Computed values

| Formula | Space group | Functional | Result |
|---|---|---|---|
| ordered Cs0.25Li0.75Cl | Cmmm | DFT (r2SCAN) | mass density 2.584 g/cm^3; mean NN distance 2.732 Å; a-axis length 8.379 Å; b-axis lattice constant 11.62 Å; cell length c 3.900 Å; average distance from Li to its 6 nearest neighbors 2.791 Å |
| InGa2AlP4 | P3m1 | DFT (r2SCAN) | mass density 3.885 g/cm^3; mean NN distance 2.387 Å; a-axis length 3.925 Å; cell length c 12.98 Å; ⟨d⟩ from the P site to its 4 NNs 2.415 Å |
| NaZrO3 | C2/m | DFT (r2SCAN) | mass density 4.050 g/cm^3; mean NN distance 2.021 Å; a-axis length 11.06 Å; b-axis lattice constant 4.039 Å; cell length c 7.063 Å; lattice parameter β (conventional cell) 122.5 deg |
| TaV3Pt4Al4 | P-43m | hybrid DFT (HSE06) | mass density 9.960 g/cm^3; mean NN distance 2.536 Å; a-axis length 5.884 Å; average distance from Ta to its 4 nearest neighbors 2.583 Å; average distance from V to its 4 nearest neighbors 2.536 Å |
| Cs2MoOBr5 | I4mm | hybrid DFT (HSE06) | mass density 3.953 g/cm^3; mean NN distance 2.668 Å; a-axis length 7.742 Å; cell length c 10.90 Å; mean distance between the Br site and its first-shell neighbors 2.595 Å |
| YCuNiP2 | I-4m2 | DFT (r2SCAN) | mass density 6.239 g/cm^3; mean NN distance 2.439 Å; a-axis length 3.871 Å; cell length c 9.702 Å; ⟨d⟩ from the Y site to its 16 NNs 3.041 Å |
| ZrOsSi | P-62m | DFT (r2SCAN) | mass density 10.76 g/cm^3; mean NN distance 2.584 Å; a-axis length 6.651 Å; cell length c 3.742 Å; ⟨d⟩ from the Si site to its 9 NNs 2.645 Å |
| Hg4Mg3Se2Te5 | R3m | DFT (r2SCAN) | mass density 6.045 g/cm^3; mean NN distance 2.738 Å; a-axis length 4.536 Å; cell length c 77.30 Å; ⟨d⟩ from the Mg site to its 4 NNs 2.745 Å |
| CsRbCd2P2 | P4mm | DFT (r2SCAN) | mass density 4.814 g/cm^3; mean NN distance 2.995 Å; a-axis length 4.545 Å; cell length c 8.434 Å; ⟨d⟩ from the P site to its 4 NNs 2.738 Å |
| ordered Cd0.5Hg0.5Se | P4/mmm | DFT (r2SCAN) | mass density 8.384 g/cm^3; mean NN distance 2.840 Å; average distance from Cd to its 6 nearest neighbors 2.857 Å; average distance from Hg to its 6 nearest neighbors 2.857 Å |
| Ra2ZnWO6 | Fm-3m | DFT (r2SCAN) | mass density 9.441 g/cm^3; mean NN distance 2.159 Å; a-axis length 8.247 Å; ⟨d⟩ from the W site to its 6 NNs 1.938 Å |
| ZnHgTeSe | Cm | DFT (r2SCAN) | mass density 6.840 g/cm^3; mean NN distance 2.573 Å; a-axis length 14.37 Å; b-axis lattice constant 4.307 Å; cell length c 7.532 Å; lattice parameter β (conventional cell) 100.3 deg |
| ScIr2In | Fm-3m | DFT (r2SCAN) | mass density 13.68 g/cm^3; mean NN distance 2.778 Å; a-axis length 6.416 Å; ⟨d⟩ from the Ir site to its 8 NNs 2.778 Å |
| CaSrICl3 | R3m | DFT (r2SCAN) | mass density 3.156 g/cm^3; mean NN distance 2.954 Å; a-axis length 4.641 Å; ⟨d⟩ from the Ca site to its 7 NNs 2.915 Å |
| CrPdFe4 | F-43m | DFT (r2SCAN) | mass density 7.906 g/cm^3; mean NN distance 2.549 Å; a-axis length 6.845 Å; average distance from Fe to its 6 nearest neighbors 2.420 Å |
| TaO2H | R3m | HSE06+D3 | mass density 9.011 g/cm^3; mean NN distance 1.931 Å; a-axis length 3.028 Å; cell length c 14.89 Å; ⟨d⟩ from the O site to its 6 NNs 2.115 Å |